DFT results

Ge1 Nb1 Ru1 in P-6m2, no. 187 by WC -> formation energy per atom -0.40 eV per atom